Computed values

Formula  Symmetry  System  Method  Remark  Result
ZnCl2 (CdI2 type) on HfS2 as a parallel bilayer in the laterally shifted AbC BcA stacking  -  stacking listed bottom to top, anions in uppercase, layers strained to a common in-plane lattice constant  HSE06 on r²SCAN+rVV10 geometries  not checked against measurements  computed band gap E_g 1.94 eV
hafnium adatom on aluminum (100)  -  -  transition-state theory on PBEsol with r²SCAN+rVV10's prefactor  the same calculation in r2SCAN+rVV10 missed its lab check on barriers  per-path rate constant for hopping in the lowest-barrier direction at 25 °C 2.2 s⁻¹; per-path rate constant for hopping in the lowest-barrier direction at 100 °C 590 s⁻¹; per-path rate constant for hopping in the lowest-barrier direction at 250 °C 340000 s⁻¹; per-path rate constant for hopping in the lowest-barrier direction at 400 °C 1.2e+07 s⁻¹
the aqueous cleavage of the Zr-O bond of Zr(OH)3-OZr(OH)3 (a cluster model of ZrO2) by F⁻  -  2 further explicit waters, etchant at 1 mol/L, a path on which the metal first binds the new group  ωB97M-V/C-PCM//B3LYP-D4  this method missed its lab check; the metal has fewer neighbors than in many solids, so may react far more easily than its film; the metal may hold too few waters; ωB97M-V's barriers on metals are below measured ones; forms with a further bridge, which can be much lower, were left out  ΔG‡ at 25 °C (maximum rise in G from the reactants or any prior minimum) 77.6 kJ/mol; log10 of the reaction rate per bond in 1/s from the Eyring equation at 25 °C with 1 M etchant -0.8
O vacancy near the interface of m-ZrO2(001) on a-SiO2  -  at a depth of 3.5 Å in amorphous SiO2 from interface 2, 2-fold coordinated by Si  hybrid DFT (HSE06)  one site in one model; a nearby site is lower; a lower state of another sort isn't counted; includes a wider rearrangement of the stack; this method missed its lab check; includes rebonding  mass-weighted structural difference between the equilibrium geometries in charge states +2 and 0 19.3 amu^½ Å
orthorhombic HfO2  Pca21  Y_Hf–C_O, charge 0, spin 1/2, on the O site with 4 Hf at a mean 2.18 Å, about C1 symmetry, nucleus: O with 2 Hf at 1.99 to 2.11 Å and 1 Y at 2.26 Å, 2.62 Å from the atom with the most spin  DD-PBE0 on HSE06 geometries  the electron may be partly the host's own  ¹⁷O hyperfine coupling (A_xx + A_yy + A_zz)/3 -18.2 MHz; uniaxial hyperfine constant b of the oxygen-17 nucleus (A∥ = a + 2b) -5.57 MHz; quadrupolar coupling constant χ of oxygen-17 1.20 MHz; ∫(ρ↑ − ρ↓) dV over the atom's Voronoi cell 0.038 electrons
amorphous In-Ga-Zn oxide (In:Ga:Zn = 2:3:1)  -  Ga atom (bonded to 4 O; 3.17 Å from the defect) at interstitial H (charge -1; as a hydroxyl; nearest metals Ga at 2.3 Å, In at 2.7 Å, In at 2.8 Å, In at 3.1 Å and Ga at 3.2 Å)  HSE06 on r²SCAN geometries  such values missed their lab check; a learned potential made the glass; it may ionize in a larger cell; metals trap two of the electrons, and in HSE06 such forms are almost never as stable as charge +1  C_Q(⁷¹Ga) -24.9 MHz
B4 zinc oxide  -  K dopant on a Zn site, charge 0, spin 1/2, about Cs symmetry, nucleus: O with 3 Zn at 2.04 to 2.07 Å and 1 K at 2.39 Å, with the most spin  r²SCAN on HSE06 geometries  in a test radical the isotropic part was over 25% off the all-electron value  ¹⁷O hyperfine coupling (A_xx + A_yy + A_zz)/3 -47.7 MHz; uniaxial hyperfine constant b of the oxygen-17 nucleus (A∥ = a + 2b) -58.2 MHz
Si(OEt)4 adsorbed on Ge(100)-(2×1), with one OH and one H on each dimer, and every OH on the same side of the row  -  coverage 0.78 per nm², intact  r²SCAN+rVV10  -  adsorbate net charge from Bader analysis 0.02 e; shift in the local vacuum level above the surface upon adsorption -0.90 eV
amorphous In-Zn mixed oxide with a molar In-to-Zn ratio of 1:1  -  Zn atom (neighbours O at 1.86, 1.87 and 1.95 Å; nearest metal Zn at 2.56 Å; 2.09 Å from the defect) at an O vacancy (charge +2; the missing O was bonded to 1 In and 2 Zn; nearest metals Zn at 2.1 Å, Zn at 2.1 Å, In at 2.5 Å, In at 3.4 Å and Zn at 3.5 Å)  LAK ΔSCF on r²SCAN geometries  not checked against measurements; a learned potential made the glass; without the cell's charged background, about 0.2 eV higher per unit of positive charge  Zn 2p core-level shift (CLS) from the mean Zn binding energy in the pristine film 1.01 eV
cubic Al3As4In  P-43m  Co_In center, ordered alloy, chemical potentials referenced to the elemental phases  hybrid DFT (HSE06)  not converged with the cell's size; a hybrid suits this metal reservoir poorly; not checked against measurements  formation energy in the 0 charge state with the Fermi level at the valence band maximum 1.39 eV
NH2/NH-terminated a-Si3N4 (4.3 NH2 nm⁻², 4.3 NH nm⁻²)  -  etch step (*N)2(*NH)Si(NH2) + HF(g) → (*N)(*NH)SiF(NH2) + *NH (HF breaking the Si-N back bond (to *N), with a neighbouring group of the surface as the proton's relay), reacting Si initially has N nearest neighbors at 1.71, 1.71, 1.81 and 1.85 Å and loses its bond to the one at 1.85 Å, 1.16 nm² cell  RPBE//r²SCAN+rVV10  r2SCAN+rVV10 missed its lab check on barriers; a higher saddle may lie on the way; its edge-sharing tetrahedra may be unusually reactive; one patch of a glass that a learned potential made; one site of one small amorphous model; the saddle covers only a later part of the step; the surface is metastable, as it has a lower form  E_a from an intermediate 1.06 eV; barrier height relative to the separated reactants 0.47 eV
reaction of Si(OH)3(Si(GeH3)3) with H2O in water to yield Si(OH)4 and SiH(GeH3)3  -  1 M undissociated species in pure water, implicit solvent only  r²SCAN-D4/SMD//B3LYP-D4  checked against only a few measurements  G(products) − G(reactants) at 25 °C -110.2 kJ/mol
CH3 on Co/Si-terminated CoSi(100) with 3.2 Me-amd nm⁻² preadsorbed  -  1.56 nm² cell, Me-amd: N,N'-dimethylacetamidinate  optB88-vdW//rev-vdW-DF2  the same calculation in rev-vdW-DF2 missed its lab check on clean surfaces; the layer has a lower arrangement that the search missed  E_ad (negative = bound) -2.03 eV
bulk SiGe (F-43m) in which 1.56% of the germanium sites are occupied by magnesium (impurity density 3.7×10²⁰ cm⁻³)  -  ordered alloy, periodically repeated neutral dopants, lattice constants fixed at the undoped r2SCAN values, no SOC  LAK on r²SCAN geometries  not checked against measurements; its carriers are neither clearly free nor bound  host-core-aligned shift of the conduction band minimum (CBM) with doping 0.034 eV; fraction of spectral weight preserved at the conduction band edge 98 %; projection of the CBM state onto Mg 0.2 %; minority-minus-majority spin splitting of the conduction band minimum (CBM) 0.009 eV
gas-phase ligand exchange (hfac)Rh(CO)2 + N2H4 → Rh(NH2NH)(CO)2 + hfacH  -  Hhfac: hexafluoroacetylacetone (enol), hfac: hexafluoroacetylacetonate  ωB97M-V//ωB97X-D3(BJ)  this method missed its lab check on transition metals' reaction enthalpies  enthalpy change from reactants to products at 298 K 81.2 kJ/mol; Gibbs free energy of the products relative to the reactants at 100 °C and 1 bar 69.4 kJ/mol; Gibbs free energy of the products relative to the reactants at 200 °C and 1 bar 65.6 kJ/mol; Gibbs free energy of the products relative to the reactants at 300 °C and 1 bar 61.8 kJ/mol; Gibbs free energy of the products relative to the reactants at 400 °C and 1 bar 57.9 kJ/mol
reaction Ti(CH3)2Cp2* + H* → Ti(CH3)2(Cp)* + CpH* on Si/Ti-terminated C54-TiSi2(131) (axes a < b < c)  -  -  optB88-vdW//rev-vdW-DF2  this method puts whole depositions too far uphill  reaction energy at infinite separation of the adsorbed species -1.24 eV